Mo(110)/wz-Al₀.₆₇Sc₀.₃₃N(0001)/Mo(110) heterostructure under short-circuit conditions, 8 cation planes thick, ordered alloy with zigzag chains of the rarer cation, bcc Mo strained to fit the film, abrupt single-domain model, with 1/3 N removed for each outermost cation at its top interface, polarized toward the top interface, at the interface that the polarization points away from / r2SCAN+rVV10 (remark: not checked against measurements) / density of atomic contacts across the interface between film-side N and electrode-side Mo 19.3 per nm² / closest N(film)···Mo(electrode) contact 2.07 Å / average contact length d_avg from nitrogen in the film to molybdenum in the electrode 2.33 Å / density of atomic contacts across the interface between film-side Al and electrode-side Mo 13.3 per nm² / closest Al(film)···Mo(electrode) contact 2.66 Å / average contact length d_avg from aluminum in the film to molybdenum in the electrode 2.92 Å
BN in F-43m, Si on B's site next to a vacancy of B, charge 0, spin 1, about Cs symmetry, nucleus: Si with 4 N at 1.62 to 1.72 Å, part of the defect, 4.0 Å from the atom with the most spin / DD-PBE0 on HSE06 geometries / site spin magnetisation (Voronoi-cell integration) 0.003 electrons
aluminium nitride, zinc substituting for aluminum neighboring lithium substituting for aluminum (Zn_Al–Li_Al), lowest-energy configuration for each charge state / r2SCAN (remark: the pair may not be bound; not checked against measurements) / P_min (q = -2, E_F at VBM), lowest principal value of the elastic dipole tensor P_ij (P > 0 for expansion) -5.5 eV / second-largest principal value of the elastic dipole tensor P_ij at q = -2 with the Fermi level at the valence band edge (positive sign for expansion) 18.8 eV / largest eigenvalue of the defect force-dipole tensor at charge -2, with the Fermi level at the valence band edge (positive when the defect expands the lattice) 19.0 eV
β-Si₃N₄(101̄0) with surface densities of 4.5 nm⁻² for NH₂ and 4.5 nm⁻² for NH, band of the rock of NH2 bonded to Si (6 modes per cell) at the reacting site before the step N-H* + HfCl4 → N-HfCl3* + HCl, slab model with a cell area of 1.3 nm² / PBEsol (remark: such values missed their lab check in r2SCAN+rVV10) / intensity-weighted ⟨ν̃_harm⟩ 932 cm-1